r2SCAN-D4/SMD//B3LYP-D4 predicts that the aqueous cleavage of the Ga-O bond of Ga(OH)2(H2O)-OZn(OH)(H2O)2 (a cluster model of an oxide of In, Ga, Zn or Sn, such as IGZO or ITO) by oxalic acid (1 M etchant, 3 more waters treated explicitly, bond from the metal to the incoming group forms first) (remark: this method missed its lab check; rough, as its top isn't a saddle; the metal has fewer neighbors than in many solids, so may react far more easily than its film; the metal may hold too few waters; ωB97M-V's barriers on metals are below measured ones; forms with a further bridge, which can be much lower, were left out) has a largest free energy barrier at 25 °C measured from the reactants or any preceding minimum of 43.3 kJ/mol and a log10 of the per-bond transition state theory rate in s⁻¹ at 25 °C in 1 M etchant of 5.2.